First-principles data

At the r²SCAN level, Bi1 O10 P4 Ta1 (Pc) shows a V/N of 14.8 Å^3/atom.